Formula & Method & Rh-C distance (reacting bond in the first reactant) [Å] & Rh-C Mayer bond order (reacting bond in the first reactant) & Hirshfeld charge on the Rh in the first reactant [e] & H-Br distance (reacting bond in the second reactant) [Å] & H-Br Mayer bond order (reacting bond in the second reactant) \\
\hline
gas-phase reaction Rh(C5H5)(C4H6) + HBr → Rh(CH$_{2}$CHCHCH$_{2}$)Br + C5H6 & ωB97X-D3(BJ) & 2.20 & 1.89 & 0.34 & 1.42 & 0.99 \\